We ran r²SCAN on the (10-10) surface of La2Ni2GeSi (space group P-6m2) (ending in half a plane of La over NiGe) and found that its vacuum work function is 2.4 eV. When the CoIr (101) surface (space group I4₁/amd) (Co-terminated, with Ir beneath) is calculated with r²SCAN, the vacuum work function is 4.5 eV. We ran r²SCAN on the (100) surface of Nb5Mn4P4 (space group I4/m) (ending in half a plane of Nb over half a plane of P, half a plane of Nb and Nb) and found that its vacuum work function is 4.1 eV. When the (10-10) surface of CoSn (space group P6/mmm) (ending in half a plane of CoSn over Sn) is calculated with r²SCAN, the vacuum work function is 4.3 eV. When the Co₃Sn₂Zr₂ (10-11) surface (space group R3m) (Sn-terminated, with Co, Zr, Co, Sn and Co beneath) is calculated with r²SCAN, the vacuum work function is 4.3 eV. When the (001) surface of Sc5Se6 (space group C2/m) (ending in half a plane of Sc over 3 Se) is calculated with r²SCAN, the vacuum work function is 2.0 eV. When the PPtSc (100) surface (space group Pnma) (Sc-terminated, with Pt beneath) is calculated with r²SCAN, the vacuum work function is 2.5 eV. When the CMoV (01-11) surface (space group P3m1) (V-terminated, with C beneath) is calculated with r²SCAN, the vacuum work function is 4.4 eV. When the NiPt₃ (001) surface (space group Cmmm) (terminated by 2 Pt, with NiPt beneath) is calculated with r²SCAN, the vacuum work function is 5.1 eV. When the AlFeSi₂ (001) surface (space group Cmcm) (Si-terminated, with FeAl beneath) is calculated with r²SCAN, the vacuum work function is 4.1 eV. When the GaMnSn (110) surface (space group I4/mmm) (Mn-terminated, with GaSn beneath) is calculated with r²SCAN, the vacuum work function is 3.8 eV. We ran r²SCAN on the GaLa₂Ni₄Sb₃ (001) surface (space group P-4m2) (terminated by half a layer of La, with Ni beneath) and found that its vacuum work function is 2.3 eV.